DFT results

Co(AsF6)2 (P-1)
functional: r²SCAN+U+rVV10 and HSE06
frequency of the most intense IR-active phonon: 600 cm-1
maximum IR mode intensity: 441 km/mol
total infrared absorption intensity: 3343 km/mol
largest ω_LO among the polar modes: 791 cm-1

trigonal BaTaNbS₆ (P3, #143)
functional: r²SCAN+rVV10 and r²SCAN
frequency of the most intense IR-active phonon: 254 cm-1
maximum IR mode intensity: 1237 km/mol
total infrared absorption intensity: 4992 km/mol
largest ω_LO among the polar modes: 406 cm-1

triclinic C₆H₁₂MnO₁₄P₂ (P1̄, #2)
functional: r²SCAN+U+rVV10 and HSE06
frequency of the most intense IR-active phonon: 2905 cm-1
maximum IR mode intensity: 7456 km/mol
total infrared absorption intensity: 30412 km/mol
largest ω_LO among the polar modes: 3646 cm-1

monoclinic Sr₂Ge₃O₈ (C2/m, #12)
functional: r2SCAN
frequency of the most intense IR-active phonon: 362 cm-1
maximum IR mode intensity: 2132 km/mol
total infrared absorption intensity: 8330 km/mol
largest ω_LO among the polar modes: 737 cm-1

triclinic C₂H₈NNaO₆P₂ (P1̄, #2)
functional: r²SCAN+rVV10 and r²SCAN
frequency of the most intense IR-active phonon: 2782 cm-1
maximum IR mode intensity: 4456 km/mol
total infrared absorption intensity: 16625 km/mol
largest ω_LO among the polar modes: 3273 cm-1

tetragonal HgZnSe₂ (I4̄2d, #122)
functional: r²SCAN+rVV10 and r²SCAN
frequency of the most intense IR-active phonon: 193 cm-1
maximum IR mode intensity: 209 km/mol
total infrared absorption intensity: 773 km/mol
largest ω_LO among the polar modes: 237 cm-1

trigonal CoInTeO₆ (P312, #149)
functional: r²SCAN+U
frequency of the most intense IR-active phonon: 533 cm-1
maximum IR mode intensity: 2427 km/mol
total infrared absorption intensity: 5405 km/mol
largest ω_LO among the polar modes: 742 cm-1

SrAg2GeSe2S2 (C2)
functional: r2SCAN
frequency of the most intense IR-active phonon: 380 cm-1
maximum IR mode intensity: 289 km/mol
total infrared absorption intensity: 1655 km/mol
largest ω_LO among the polar modes: 398 cm-1

FeAs4 (C2221)
functional: r2SCAN
frequency of the most intense IR-active phonon: 306 cm-1
maximum IR mode intensity: 689 km/mol
total infrared absorption intensity: 2537 km/mol
largest ω_LO among the polar modes: 342 cm-1

tetragonal K₃Mn₂F₇ (I4/mmm, #139)
functional: r²SCAN+U and HSE06
frequency of the most intense IR-active phonon: 425 cm-1
maximum IR mode intensity: 769 km/mol
total infrared absorption intensity: 2437 km/mol
largest ω_LO among the polar modes: 496 cm-1

hexagonal Ca₃Mn(SO₄)₂(OH)₆·3H₂O (P6₃/mmc, #194)
functional: r²SCAN+U and HSE06
frequency of the most intense IR-active phonon: 3513 cm-1
maximum IR mode intensity: 5390 km/mol
total infrared absorption intensity: 27748 km/mol
largest ω_LO among the polar modes: 3610 cm-1

monoclinic Tl₂PbHfS₄ (C2/c, #15)
functional: r²SCAN+rVV10 and r²SCAN
frequency of the most intense IR-active phonon: 162 cm-1
maximum IR mode intensity: 1156 km/mol
total infrared absorption intensity: 4995 km/mol
largest ω_LO among the polar modes: 325 cm-1

monoclinic Sr₂Co(BO₃)₂ (C2/m, #12)
functional: PBEsol+U
frequency of the most intense IR-active phonon: 1240 cm-1
maximum IR mode intensity: 2765 km/mol
total infrared absorption intensity: 8133 km/mol
largest ω_LO among the polar modes: 1362 cm-1

rhombohedral sodium hexafluorobismuthate (R3̄, #148)
functional: r2SCAN
frequency of the most intense IR-active phonon: 550 cm-1
maximum IR mode intensity: 435 km/mol
total infrared absorption intensity: 1115 km/mol
largest ω_LO among the polar modes: 598 cm-1

monoclinic BaCu(SeO₃)₂ (C2/c, #15)
functional: r²SCAN and HSE06
frequency of the most intense IR-active phonon: 661 cm-1
maximum IR mode intensity: 1787 km/mol
total infrared absorption intensity: 4929 km/mol
largest ω_LO among the polar modes: 846 cm-1

AgInSnSe4 (I-4)
functional: r²SCAN+rVV10 and r²SCAN
frequency of the most intense IR-active phonon: 206 cm-1
maximum IR mode intensity: 332 km/mol
total infrared absorption intensity: 1013 km/mol
largest ω_LO among the polar modes: 249 cm-1

rhombohedral manganese fluosilicate (R3̄, #148)
functional: r²SCAN+U and HSE06
frequency of the most intense IR-active phonon: 698 cm-1
maximum IR mode intensity: 1354 km/mol
total infrared absorption intensity: 2876 km/mol
largest ω_LO among the polar modes: 846 cm-1

schoenite (K₂Mg(SO₄)₂·6H₂O)
functional: r2SCAN
frequency of the most intense IR-active phonon: 3298 cm-1
maximum IR mode intensity: 3734 km/mol
total infrared absorption intensity: 27708 km/mol
largest ω_LO among the polar modes: 3528 cm-1

hexagonal Gd₃(SeO₃)₄F (P6₃mc, #186)
functional: r²SCAN and HSE06
frequency of the most intense IR-active phonon: 687 cm-1
maximum IR mode intensity: 3113 km/mol
total infrared absorption intensity: 10865 km/mol
largest ω_LO among the polar modes: 882 cm-1

orthorhombic BaAg₂GeS₄ (I222, #23)
functional: r2SCAN
frequency of the most intense IR-active phonon: 382 cm-1
maximum IR mode intensity: 355 km/mol
total infrared absorption intensity: 1993 km/mol
largest ω_LO among the polar modes: 404 cm-1

Mg30NiCoO32 (P4/mmm)
functional: r²SCAN+U and HSE06
frequency of the most intense IR-active phonon: 398 cm-1
maximum IR mode intensity: 21497 km/mol
total infrared absorption intensity: 37975 km/mol
largest ω_LO among the polar modes: 714 cm-1

orthorhombic Ca₃SnF₂ (Cmcm, #63)
functional: r2SCAN
frequency of the most intense IR-active phonon: 310 cm-1
maximum IR mode intensity: 781 km/mol
total infrared absorption intensity: 2888 km/mol
largest ω_LO among the polar modes: 407 cm-1

CrVO4-type titanium(III) orthophosphate (Cmcm, #63)
functional: r²SCAN+U and HSE06
frequency of the most intense IR-active phonon: 939 cm-1
maximum IR mode intensity: 1354 km/mol
total infrared absorption intensity: 6168 km/mol
largest ω_LO among the polar modes: 1205 cm-1

orthorhombic Dy₂SnS₅ (Pbam, #55)
functional: r2SCAN
frequency of the most intense IR-active phonon: 205 cm-1
maximum IR mode intensity: 1141 km/mol
total infrared absorption intensity: 4111 km/mol
largest ω_LO among the polar modes: 351 cm-1

monoclinic pearl ash (P2₁/c, #14)
functional: r2SCAN
frequency of the most intense IR-active phonon: 1411 cm-1
maximum IR mode intensity: 1286 km/mol
total infrared absorption intensity: 3087 km/mol
largest ω_LO among the polar modes: 1514 cm-1

boehmite (aluminum oxide hydroxide) (Cmc2₁, #36)
functional: r²SCAN+rVV10 and r²SCAN
frequency of the most intense IR-active phonon: 3302 cm-1
maximum IR mode intensity: 1202 km/mol
total infrared absorption intensity: 4450 km/mol
largest ω_LO among the polar modes: 3410 cm-1

orthorhombic strontium zincate (Pna2₁, #33)
functional: r2SCAN
frequency of the most intense IR-active phonon: 343 cm-1
maximum IR mode intensity: 618 km/mol
total infrared absorption intensity: 2049 km/mol
largest ω_LO among the polar modes: 587 cm-1

AgBiSeS (P63mc)
functional: r²SCAN+rVV10 and r²SCAN
frequency of the most intense IR-active phonon: 88 cm-1
maximum IR mode intensity: 1285 km/mol
total infrared absorption intensity: 2132 km/mol
largest ω_LO among the polar modes: 301 cm-1

trigonal strontium tantalum gallium silicate (P321, #150)
functional: r2SCAN
frequency of the most intense IR-active phonon: 873 cm-1
maximum IR mode intensity: 2211 km/mol
total infrared absorption intensity: 16459 km/mol
largest ω_LO among the polar modes: 1034 cm-1

monoclinic Sn₄TeS₃ (Pm, #6)
functional: r²SCAN+rVV10 and r²SCAN
frequency of the most intense IR-active phonon: 175 cm-1
maximum IR mode intensity: 1250 km/mol
total infrared absorption intensity: 5293 km/mol
largest ω_LO among the polar modes: 296 cm-1

orthorhombic manganese(II) chromate (Cmcm, #63)
functional: r²SCAN+U and HSE06
frequency of the most intense IR-active phonon: 804 cm-1
maximum IR mode intensity: 1411 km/mol
total infrared absorption intensity: 3955 km/mol
largest ω_LO among the polar modes: 980 cm-1

rhombohedral KLi₆BiO₆ (R3̄m, #166)
functional: r2SCAN
frequency of the most intense IR-active phonon: 500 cm-1
maximum IR mode intensity: 3706 km/mol
total infrared absorption intensity: 6936 km/mol
largest ω_LO among the polar modes: 679 cm-1